Computed values

transition-state theory on rev-vdW-DF2//r²SCAN+rVV10 run on a-SiO2 (4.1 OH/nm²), reaction O-H* + HfI4 → O-HfI3* + HI, 1.45 nm² supercell, gas pressure 10 Pa (remark: this method missed its lab check on sticking probabilities; one patch of a glass that a learned potential made; the adsorbed and transition states count from slightly different forms of the surface; the slab has a lower form) finished: Arrhenius activation energy of the reaction from the adsorbed state at 250 °C = 0.38 eV, log10[k(250 °C)/s⁻¹] for the adsorbed precursor state reacting = 10.1
transition-state theory on optB88-vdW//r²SCAN+rVV10 run on amorphous Si3N4 with 4.3 NH2 and 4.3 NH per nm², reaction N-H* + HfCp(OMe)3 → N-Hf(C5H5)(OMe)2* + MeOH (HfCp(OMe)3 = (cyclopentadienyl)trimethoxohafnium), 1.16 nm² cell, gas at 10 Pa (remark: r2SCAN+rVV10 missed its lab check on sticking probabilities; its edge-sharing tetrahedra may be unusually reactive; one patch of a glass that a learned potential made; the slab has a lower form) finished: Arrhenius activation energy of the reaction from the adsorbed state at 250 °C = 0.58 eV, log10[k(250 °C)/s⁻¹] for the adsorbed precursor state reacting = 7.7, lg(k_rev/s⁻¹), T = 250 °C = 12.8, log10 of the probability of reaction per gas-surface collision at 250 °C = -3.8
transition-state theory on r²SCAN+rVV10 run on bare Cu(111), reaction Ru(EtCp)2 → C14H17Ru* + H* (by C-H scission; Ru(EtCp)2 = bis(ethylcyclopentadienyl)ruthenium) at a full inhibitor layer of benzenethiol (bound by PhSH → C6H5S* + ½ H2; 5.4 per nm²), less one molecule per cell,, 1.48 nm² cell, gas at 10 Pa (remark: not checked against measurements; an unconfirmed saddle; the inhibitors move aside, over an unknown barrier; with estimated vibrations) finished: Arrhenius activation energy of the reaction from the adsorbed state at 250 °C = 2.51 eV, log10(ν / s⁻¹) of the reaction out of the adsorbed state at 250 °C = 13.9, log10[k(250 °C)/s⁻¹] for the adsorbed precursor state reacting = -10.3, lg(k_rev/s⁻¹), T = 250 °C = 11.2, log10 of the probability of reaction per gas-surface collision at 250 °C = -23.7
transition-state theory on rev-vdW-DF2//r²SCAN+rVV10 run on clean Mo(110), reaction MoCl5 → MoCl4* + Cl* at a full inhibitor layer of benzenethiol (bound by PhSH → C6H5* + S* + ½ H2; 2.0 per nm²), less one molecule per cell,, 1.54 nm² supercell, gas pressure 10 Pa (remark: not checked against measurements; from a constrained structure, not a true saddle; with estimated vibrations) finished: Arrhenius activation energy of the reaction from the adsorbed state at 400 °C = 0.04 eV, log10[k(400 °C)/s⁻¹] for the adsorbed precursor state reacting = 12.9, log10 of the site-normalized forward reaction rate in s⁻¹ at 400 °C, treating the reaction as irreversible = 4.1
transition-state theory on optB88-vdW//r²SCAN+rVV10 run on clean Ru(0001), reaction EtSH → SEt* + H* (by S-H scission; EtSH = ethanethiol), 1.01 nm² supercell, gas pressure 10 Pa (remark: r2SCAN+rVV10 missed its lab check on sticking probabilities; with estimated vibrations) finished: Arrhenius activation energy of the reaction from the adsorbed state at 250 °C = 0.19 eV, log10[k(250 °C)/s⁻¹] for the adsorbed precursor state reacting = 10.7, lg(k_rev/s⁻¹), T = 250 °C = -1.8, log10 of the probability of reaction per gas-surface collision at 250 °C = 0.0
transition-state theory on r²SCAN+rVV10 run on MoF5* + F* on a-HfO2 (from MoF6, 6.7 OH/nm², one O moved from the surface to Mo on relaxation), reaction MoOF5* + H2 → MoHOF4* + HF, 1.19 nm² supercell, gas pressure 10 Pa (remark: not checked against measurements; a higher saddle may lie on the way; an unconfirmed saddle; one patch of a glass that a learned potential made; the precursor's own reaction is doubtful; with estimated vibrations) finished: Arrhenius activation energy of the reaction from the adsorbed state at 250 °C = 1.45 eV, log10(ν / s⁻¹) of the reaction out of the adsorbed state at 250 °C = 11.9, log10[k(250 °C)/s⁻¹] for the adsorbed precursor state reacting = -2.0, lg(k_rev/s⁻¹), T = 250 °C = 9.3, log10 of the probability of reaction per gas-surface collision at 250 °C = -15.4
transition-state theory on r²SCAN+rVV10 run on a-Al2O3 (7.2 OH/nm²), reaction Mo(C6H6)2 → Mo(C6H6)* + C6H6, 1.11 nm² supercell, gas pressure 10 Pa (remark: this method missed its lab check on sticking probabilities; a higher saddle may lie on the way; a lower path may exist; an upper limit; one patch of a glass that a learned potential made; the slab has a lower form) finished: Arrhenius activation energy of the reaction from the adsorbed state at 250 °C = 1.76 eV, log10(ν / s⁻¹) of the reaction out of the adsorbed state at 250 °C = 13.5, log10[k(250 °C)/s⁻¹] for the adsorbed precursor state reacting = -3.5
transition-state theory on optB88-vdW//r²SCAN+rVV10 run on clean TiN(100) surface, reaction [C4H7O]* + Hf(NMe2)4 → NMe2* + [C4H7O]Hf(NMe2)3* (Hf(NMe2)4 = tetrakis(dimethylamido)hafnium) at a full inhibitor layer of butanal (bound by butanal → C4H7O* + ½ H2; 5.6 per nm²), 1.78 nm² supercell, gas pressure 10 Pa (remark: not checked against measurements; from a constrained structure, not a true saddle; with estimated vibrations) finished: Arrhenius activation energy of the reaction from the adsorbed state at 250 °C = 3.74 eV, log10[k(250 °C)/s⁻¹] for the adsorbed precursor state reacting = -28.2, log10 of the probability of reaction per gas-surface collision at 250 °C = -39.2